At the transition-state theory on optB88-vdW//r2SCAN+rVV10 level, MoO2Cl2 adsorbed on a full inhibitor layer of aniline (bound by aniline + OH* → C6H6N* + H2O; 2.7 per nm²) on amorphous MoO3 with 4.1 OH per nm² (a model of molybdenum's native oxide) (1.46 nm² cell) (remark: not checked against measurements; one patch of a glass that a learned potential made; with estimated vibrations) shows an Arrhenius activation energy E_a,des for desorption of the intact molecule, T = 400 °C of 0.89 eV, a 250 °C rate constant for desorption as the intact molecule, as log10(k/s⁻¹) of 9.5, a 400 °C rate constant for desorption as the intact molecule, as log10(k/s⁻¹) of 11.4 and a 550 °C rate constant for desorption as the intact molecule, as log10(k/s⁻¹) of 12.6. According to r2SCAN+rVV10, polar orthorhombic (Pca21) HfO2 with Ca on 3.12% of the cation sites and compensating vacancies on 1.56% of the O sites (clamped to the polar phase's (001) plane at -1% biaxial strain, in its own lowest orientation, one quasi-random Hf31CaO63 cell) (remark: not checked against measurements) has a relative energy with respect to the ferroelectric Pca2_1 film of 0.0 meV per formula unit.